PBEsol predicts that the Si supercell with 3 Si removed and 3 B and 1 Ga inserted (structure 317271) has an E − E_initial of -0.23 eV.